First-principles data

Q: What does HSE06+D3(BJ) give for arsenic replacing tellurium (next to 2 Mo and 1 W) in triclinic WMo3Se5Te3 (P1, triclinic) (1 of 6 replaced)?
A: The calculated largest spacing between adjacent energy levels near the Fermi level is 0.838 eV and the calculated energy gap between occupied and unoccupied states is 0.000 eV.

Task: estimate the WC+SOC result for phosphorus replacing selenium in rhombohedral ordered InTe0.5Se0.5 (R-3m, rhombohedral) (x_P = 25%) (remark: doubtful: the k-mesh, or the interpolation on it, may be too coarse).
Answer: density of states within about 0.4 eV of the Fermi energy 0.368 states/eV per atom

Task: estimate the PBEsol result for monoclinic In3Bi3SeS7 (Cm, monoclinic).
Answer: mean atomic volume 27 Å^3/atom

Task: estimate the MS-PBEl result for tetragonal MnNiN2 (I-42d, tetragonal).
Answer: density of states within about 0.2 eV of the Fermi energy 0.729 states/eV per atom

Task: estimate the mBEEF result for monoclinic InGa2BAs4 (Cm, monoclinic) (remark: doubtful: the gap is so narrow that the bands may be inverted).
Answer: hole eff. mass (directional harmonic avg.) 0.076 mₑ

Task: estimate the PBEsol result for a neutral palladium vacancy in orthorhombic Ca2PdCuAl4 (Amm2, orthorhombic) (32-atom supercell).
Answer: density of states within about 0.4 eV of the Fermi energy 0.400 states/eV per atom

Q: What does PBEsol give for a (101)-oriented tetragonal NiAlNO surface (P4/nmm, tetragonal) (15.6 Å slab)?
A: The calculated electronic band gap is 0.0 eV.

Task: estimate the HSEsol+SOC result for a (100)-oriented monoclinic AgVF6 surface (C2/m, monoclinic) (7.8 Å slab).
Answer: VBM depth below vacuum 8.7 eV

Q: What does PBEsol give for a (010)-oriented monoclinic PbBiO2F surface (P2_1/m, monoclinic) (7.7 Å slab)?
A: The calculated electronic band gap is 2.8 eV.

Task: estimate the r²SCAN result for a thin film exposing the (001) face of PdIn (about 10 Å thick, with cadmium in place of the outermost indium).
Answer: density of states within about 0.2 eV of the Fermi energy 0.344 states/eV per atom

Task: estimate the PBEsol result for a (11-20)-oriented trigonal ScBN2 surface (P3m1, trigonal) (6.1 Å slab).
Answer: surface formation energy -0.7 J m-2

Task: estimate the vdW-DF-cx result for an isolated sheet of trigonal HfZrNbS6 (P312, trigonal) (layer number N = 1).
Answer: E_vac − EF 5.5 eV

Task: estimate the r²SCAN result for a neutral cadmium-on-zinc antisite defect (next to 3 S and 1 Se) in trigonal Cd3Zn3S2Se4 (P3m1, trigonal) (48-atom simulation cell, with respect to the elemental phases).
Answer: formation enthalpy 0.0 eV

Task: estimate the HSE06 result for a neutral lanthanum vacancy in tetragonal LaCu2O4 (I4_1/a, tetragonal) (28-atom simulation cell, with respect to the elemental phases) (remark: doubtful: it includes the strain energy of another functional's geometry).
Answer: formation enthalpy 11.9 eV

Q: What does MACE-MPA-0 (machine-learned potential) give for triclinic CdZn2HgS3Se (P1, triclinic)?
A: The K0 is 53 GPa.

Q: What does HSE06 give for a (100)-oriented orthorhombic V2Ni3 surface (Cmcm, orthorhombic) (6.3 Å slab)?
A: The density of states within about 0.2 eV of the Fermi energy is 0.415 states/eV per atom, the near-EF spin polarization is 15.13 % and the largest local spin magnetic moment μ_spin is 1.468 μB.

Q: What does rVV10 give for an isolated sheet of orthorhombic ZrSnS3Se (Pmn2_1, orthorhombic) (3L) (remark: doubtful)?
A: The VBM depth below vacuum is 6.4 eV.

Q: What does PBEsol give for antimony replacing selenium (site 4 of 7) in monoclinic Pb6Sn2Se7Te (Pm, monoclinic) (1 of 14 replaced) (remark: doubtful)?
A: The substitution energy E_sub is 1.4 eV.

Q: What does r²SCAN give for a (100)-oriented orthorhombic In3Ga2AsSb4 surface (Imm2, orthorhombic) (4.4 Å slab)?
A: The VBM depth below vacuum is 5.0 eV.

Q: What does LDA give for a neutral tin vacancy in orthorhombic SrPbSn2O6 (Imm2, orthorhombic) (30-atom simulation cell, with respect to the elemental phases) (remark: doubtful: it includes the strain energy of another functional's geometry)?
A: The formation enthalpy is 6.9 eV.

Task: estimate the optB88-vdW result for a (001) film of La2Rh2Zn (about 12 Å thick (on the ordered crystal's own axes), with Cu for the outermost Rh).
Answer: calculated electronic band gap 0.0 eV

Task: estimate the vdW-DF2 result for a (110)-oriented tetragonal La5Ag3 surface (P4/mmm, tetragonal) (8.0 Å slab).
Answer: E_vac − EF 2.4 eV

Q: What does HSE06 give for the (11-20) surface of MgSn2As2 (R-3m) (8.1 Å film) (remark: doubtful: this k-mesh is coarse for a metal)?
A: The CBM depth below vacuum is 4.4 eV.

Task: estimate the PBEsol result for Pb substituting for Ag in Sc2IrAg (P4/mmm) (1 in 8).
Answer: substitution energy E_sub 0.4 eV

Q: What does r²SCAN+SOC give for Ti2RhPtCu2Al2 (P-4m2)?
A: The mean atomic volume is 14 Å^3/atom.

Task: estimate the r²SCAN result for the (100) surface of AgCd2AlSe4 (I-42m) (9.0 Å film).
Answer: calculated direct gap Eg,dir 1.639 eV

Task: estimate the r²SCAN+D3(BJ) result for trigonal Ti6O (P-31c, trigonal).
Answer: density of states within about 0.4 eV of the Fermi energy 0.723 states/eV per atom

Q: What does HSE12s give for a thin film exposing the (001) face of In2Se (about 9 Å thick, with lithium in place of the outermost indium)?
A: The density of states within about 0.2 eV of the Fermi energy is 0.095 states/eV per atom.

Task: estimate the r²SCAN result for monoclinic AgOF (C2/m, monoclinic).
Answer: lattice parameter a 4.808 Å, b 4.802 Å, length of lattice vector c 7.603 Å, density 5.514 g cm⁻³, ⟨dNN⟩ 1.893 Å and β (conventional cell) 101.3 °

Q: What does r²SCAN give for arsenic replacing nitrogen (site 1 of 5) in trigonal Ga8N5P3 (P3m1, trigonal) (1 of 15 replaced)?
A: The substitution energy E_sub is 0.4 eV.

Q: What does PBEsol give for the (010) surface of Cd3Se2Te (Fdd2) (19.8 Å film)?
A: The surface formation energy is 0.3 J m-2.

Task: estimate the PBEsol result for neutral oxygen at an interstitial site in tetragonal SrRu2GeP (I4mm, tetragonal) (25-atom simulation cell, with respect to the elemental phases).
Answer: formation enthalpy -2.6 eV